Calculated properties

neodymium pyrosilicate in Fd3̄m, #227 by r2SCAN -> B_0 228 GPa
RhBi₇Si₈O₂₈ in P1, #1 by r2SCAN -> B_0 94 GPa